Zn3Rh5Ba4 (Amm2, orthorhombic) by DFT-r2SCAN => net magnetic moment μ 0.00 Bohr magnetons per atom
Cr2Rb3H9 (R3m, rhombohedral) by DFT-r2SCAN => net magnetic moment μ 0.00 Bohr magnetons per atom
AlTa2Li2N2 (P63/mmc, hexagonal) by DFT-r2SCAN => net magnetic moment μ 0.00 Bohr magnetons per atom
Mn3Tl2Cl8 (R-3m, rhombohedral) by r2SCAN+U+rVV10 (remark: the magnetic order is undecided) => net magnetic moment μ 0.00 Bohr magnetons per atom
Cu3KS2 (P-3m1, trigonal) by HSEsol => net magnetic moment μ 0.00 Bohr magnetons per atom
ordered CuNI0.5Br0.5 (Pmn21, orthorhombic) by DFT-r2SCAN => net magnetic moment μ 0.00 Bohr magnetons per atom
Cs2NiC3N3 (I-4, tetragonal) by DFT-r2SCAN => net magnetic moment μ 0.00 Bohr magnetons per atom
C15 ZrV2 (Fd-3m) by DFT-r2SCAN => net magnetic moment μ 0.00 Bohr magnetons per atom
GaAgO2 (Pna21, orthorhombic) by DFT-PBE => net magnetic moment μ 0.00 Bohr magnetons per atom
Mo2VTiC4 (P-3m1, trigonal) by DFT-r2SCAN => net magnetic moment μ 0.00 Bohr magnetons per atom
Au2Pd3La (P6/mmm, hexagonal) by DFT-r2SCAN => net magnetic moment μ 0.00 Bohr magnetons per atom
U8C7As4 (P2/m) by DFT-r2SCAN => net magnetic moment μ 0.00 Bohr magnetons per atom
LaAu2 (Imma) by DFT-PBE => net magnetic moment μ 0.00 Bohr magnetons per atom
defect chalcopyrite ZnGa2S4 (I-4) by DFT-r2SCAN => net magnetic moment μ 0.00 Bohr magnetons per atom
ZrCuSiAs-type MnLaAsO (P4/nmm, tetragonal) by DFT-r2SCAN => net magnetic moment μ 0.00 Bohr magnetons per atom
LaNd2Ta3O12 (P21) by r2SCAN+rVV10 (remark: 4f moments left out) => net magnetic moment μ 0.00 Bohr magnetons per atom
UAuBa2O6 (I4/m, tetragonal) by DFT-r2SCAN => net magnetic moment μ 0.00 Bohr magnetons per atom
CeTiSi (P4/nmm) by DFT-PBE => net magnetic moment μ 0.00 Bohr magnetons per atom
EuOHCl (P3m1, trigonal) by DFT-PBE => net magnetic moment μ 1.75 Bohr magnetons per atom
tetragonal CrB by DFT-r2SCAN => net magnetic moment μ 0.00 Bohr magnetons per atom
PdHoSi (Pnma, orthorhombic) by DFT-PBE (remark: 4f moments left out) => net magnetic moment μ 0.00 Bohr magnetons per atom
RuEu2N2H2 (I4/mmm, tetragonal) by DFT-r2SCAN => net magnetic moment μ 1.62 Bohr magnetons per atom
Cu2SrS2 (I4/mmm, tetragonal) by HSEsol => net magnetic moment μ 0.00 Bohr magnetons per atom
fluoborite (Mg3BO3F3) by DFT-r2SCAN => net magnetic moment μ 0.00 Bohr magnetons per atom
Co5Ce2B2 (R-3m, rhombohedral) by DFT-r2SCAN => net magnetic moment μ 0.06 Bohr magnetons per atom
CoCrP (Pnma, orthorhombic) by DFT-PBE => net magnetic moment μ 0.00 Bohr magnetons per atom
YNi2Zn2 (I4/mmm) by DFT (LDA) => net magnetic moment μ 0.00 Bohr magnetons per atom
LiNb3Ir3Ga3 (I-4m2) by DFT-r2SCAN => net magnetic moment μ 0.00 Bohr magnetons per atom
CoIrGa (P4/mmm) by DFT-PBEsol => net magnetic moment μ 0.50 Bohr magnetons per atom
ScTmNa2O4 (R-3m, rhombohedral) by DFT-r2SCAN (remark: 4f moments left out) => net magnetic moment μ 0.00 Bohr magnetons per atom
CrBi2O6 (I-42m, tetragonal) by r2SCAN+rVV10 => net magnetic moment μ 0.00 Bohr magnetons per atom
K2Ir3Te6 (R-3) by r2SCAN+rVV10 => net magnetic moment μ 0.00 Bohr magnetons per atom